Calculated properties

Formula & System & Functional & Remark & Shortest Ru–Al bond length [angstrom] & Maximum bond distance r$_{max}$(Ru–Al) [angstrom] & Shortest Ru–Ru bond [angstrom] & Longest Ru-Ru bond distance [angstrom] & Ru(surface)-Cl(adsorbate) bond distance [angstrom] \\
\hline
pristine RuAl (110) facet & surface Ru atom (bonded to 6 Al and 4 Ru, and to Cl of the adsorbate; level with the adsorbate-free surface's top heavy atom) beside intact adsorbed WOCl4, areal coverage of 1.00 per square nanometer & r²SCAN+rVV10 & at best metastable, as a reacted form is lower & 2.48 & 2.68 & 2.97 & 3.03 & 2.54 \\